sodium molybdenum fluoride (NaMo2F7) (space group Fm-3m, cubic) / r²SCAN+U / net moment 0.00 μB per atom
Ba2CuWO6 (space group C2/c) / DFT-r2SCAN / largest atomic moment 0.68 μB / magnetisation 0.00 T / lead of parallel spins over the best other order -8 meV per magnetic atom